Computed values

crystal; symmetry; system; theory; remark; magnetic moment [Bohr magnetons per atom]
BaVS3; Pm-3m; at 2 GPa; DFT (LDA); doubtful; 0.06
NpAl3; Pm-3m; -; DFT-HSE06; not the ground state; 0.89
EuCu2Si2; I4/mmm; at 16 GPa; DFT-PBEsol; -; 1.32
Sr4TiRuO8; Cmmm; -; DFT-r2SCAN; -; 0.14
Cu2MnHfS4; Fmm2; -; DFT-PBEsol; -; 0.00
Mn2FeCoC4; I-4; -2.4% uniaxial strain along [001]; DFT-PBEsol; -; 0.13
TaCoS2; P2_1/c; at 6 GPa; HSE06+D3(BJ); -; 0.26
MnCo3Ni12; P4/mmm; -; DFT-PBEsol; -; 1.01